Computed values

GGA-PBE predicts that the (110) surface of fluorite-type CoSi2 (space group Fm-3m) (5.6 Å film) (remark: doubtful: it includes the strain energy of another functional's geometry) has a surface energy γ of 1.66 J/m^2.